Calculated properties

When a top Hf atom (originally bonded to 5 F and 1 O) carrying 1 PMe3 on am-HfO2 with 6.7 F per nm² of surface (1.19 nm^2 surface supercell) is calculated with r2SCAN+rVV10 (remark: a state may be metastable; one patch of a glass that a learned potential made; the surface is metastable, as it has a lower form), the Bader charge of the Hf atom is 2.73 e, the total Bader charge of the ligands is 0.23 e, the outward displacement of the Hf atom is -0.46 Å, the length of the Hf atom's shortest bond to the surface is 2.01 Å and the number of the Hf atom's remaining bonds to the surface is 7.

We ran r2SCAN+rVV10 on a top Hf atom (originally bonded to 6 F) carrying 1 NMe2 (the surface has 1 F fewer) on glassy HfF4 (1.39 nm^2 surface supercell) (remark: one site of one small amorphous model) and found that its Bader charge of the Hf atom is 2.75 e, its total Bader charge of the ligands is -0.45 e, its outward displacement of the Hf atom is 0.03 Å, its length of the Hf atom's shortest bond to the surface is 2.09 Å and its number of the Hf atom's remaining bonds to the surface is 4.

When a top Hf atom (originally bonded to already come out onto the surface, 6.3 Å from its site, and has 6 F) carrying 4 Cl (the surface has 4 F fewer) on fluorinated (-111)-oriented slab of monoclinic HfO2 with 18.3 × 10¹⁴ fluorine atoms per cm² (on a reconstructed surface, cell area 1.31 nm²) is calculated with r2SCAN+rVV10 (remark: a state may be metastable; includes a rearrangement of the surface; the surface has many rebuilt forms, and lower ones may exist; the surface is metastable, as it has a lower form), the Bader charge of the Hf atom is 2.56 e, the total Bader charge of the ligands is -2.42 e, the outward displacement of the Hf atom is -0.23 Å, the length of the Hf atom's shortest bond to the surface is 2.14 Å and the number of the Hf atom's remaining bonds to the surface is 2.

We ran r2SCAN+rVV10 on a top Hf atom (originally bonded to 6 F) carrying 3 Cl (the surface has 3 F fewer) on (100) surface of HfF4 (1.52 nm^2 surface supercell) (remark: a state may be metastable) and found that its Bader charge of the Hf atom is 2.71 e, its total Bader charge of the ligands is -1.85 e, its outward displacement of the Hf atom is 0.10 Å, its length of the Hf atom's shortest bond to the surface is 2.09 Å and its number of the Hf atom's remaining bonds to the surface is 4.